DFT results

Ge2Se3 in P-31m / vdW-DF-cx / formation energy -0.18 eV per atom
CsIn3Pb in Cmcm / r2SCAN+rVV10 / calculated band gap 0.00 eV
LaCu3 in Cmcm / Meep, on r2SCAN / wire-grid extinction ratio at 365 nm 23.5 dB / wire-grid transmittance at 365 nm 65 %
Cu2ZrTe3 in C2/m / r²SCAN / formation energy -0.61 eV per atom
karrooite (magnesium dititanate) in Cmcm, (100) surface / r²SCAN / surface energy 1.00 J/m²
CuAlTe2 in I-42d / r2SCAN+rVV10 / formation energy -0.40 eV per atom
RbScO2 in R-3m / r²SCAN / calculated least direct gap 4.21 eV
Cu2HgSiSe3S in Cm / an optimally tuned hybrid (PBE-based) / tuned share of exact exchange at short range 27.3 % / spread of the Wannier function that it's tuned on 0.66 Å²
Mn3GaVSe8 in R3m / Boltzmann equation in r2SCAN / share of the lattice thermal conductivity that is tunnelling between modes at 300 K by the Boltzmann equation in r2SCAN 9.68 % / mean width of the phonons, as a share of their frequency, at 300 K by the Boltzmann equation in r2SCAN 3.03 %
V3MoO6 in R3 / r2SCAN+U, with HSE06's ε∞ / highest vibration at Γ, with the longitudinal shift 697 cm⁻¹ / largest principal refractive index 2.65
AgHg2AlTe4 in I-4 / r²SCAN / volume 33.0 Å³ per atom
ScGa in Cmcm / r²SCAN / spin polarisation of the current, negative for the minority spin 30 % / lowest plasma frequency of any direction 2.92 eV / highest plasma frequency of any direction 3.90 eV / resistivity times mean free path 16.2 10⁻¹⁶ Ω m² / resistivity times mean free path, along the best axis 12.7 10⁻¹⁶ Ω m² / resistivity times mean free path, along the worst axis 22.6 10⁻¹⁶ Ω m²
BiZrO4 in P-1 / G0W0 with spin-orbit coupling / calculated band gap 2.32 eV
KCu4MgV3O13 in P2_1/m / PBEsol+U, on the structure from r2SCAN+U, of the electrons alone, at long wavelengths / birefringence 0.172 / refractive index 2.193
CuV5O12 in C2 / r2SCAN+U (remark: without scattering by spins) / lattice thermal conductivity along a at 300 K by the Boltzmann equation in r2SCAN+U 1.17 W/(m K) / lattice thermal conductivity along b at 300 K by the Boltzmann equation in r2SCAN+U 1.20 W/(m K) / lattice thermal conductivity along c at 300 K by the Boltzmann equation in r2SCAN+U 1.72 W/(m K) / lattice thermal conductivity in its best direction at 300 K by the Boltzmann equation in r2SCAN+U 1.72 W/(m K) / mean lattice thermal conductivity with one isotope of each element at 300 K by the Boltzmann equation in r2SCAN+U 1.33 W/(m K)
Hf3SnO8 in P1 / HSE / calculated band gap 5.34 eV
CdBeS2 in Pna21 / PBEsol, with HSE06's band energies / acoustic phonons' share of the electrons' resistance, to the nearest 5% 0.00 % / momentum relaxation time of electrons 36 fs / electron mobility from full matrix elements, along the best axis 230 cm²/(V s) / size of the Seebeck coefficient with 10¹⁸ electrons per cm³, by that model 300 μV/K / electrons' density-of-states mass on HSE06's bands 0.29 mₑ / weighted electron mobility, the mobility times the density-of-states mass to the power 3/2 33 cm²/(V s)
BaZnCl4 in Pnna / HSE / formation energy -2.06 eV per atom
Ti2SiC MAX phase / r²SCAN / spin polarisation of the current, negative for the minority spin 0.00 % / lowest plasma frequency of any direction 4.52 eV / highest plasma frequency of any direction 4.90 eV / resistivity times mean free path 12.8 10⁻¹⁶ Ω m² / resistivity times mean free path, along the best axis 12.6 10⁻¹⁶ Ω m² / resistivity times mean free path, along the worst axis 12.9 10⁻¹⁶ Ω m²
orthorhombic perovskite strontium stannate in Pnma / DD-RSH-CAM with spin-orbit coupling / calculated excess of the least direct gap over the band gap by DD-RSH-CAM 0.03 eV
Y2TiN3 in P-3m1 / r²SCAN / bulk modulus 201 GPa
Cu2MgSiSeS3 in Pmn2_1, temperature: 300 / HSE / lattice thermal conductivity along c at 300 K by the Boltzmann equation in HSE06 3.64 W/(m K)
Hf5TaC6 in C2/m / r²SCAN / shear modulus 211 GPa / Young's modulus 498 GPa
ZnNiGeO4 in P4_122 / Meep, on r2SCAN+U with the gap of HSE06 / wire-grid extinction ratio at 193 nm 12.3 dB / wire-grid transmittance at 193 nm 50 %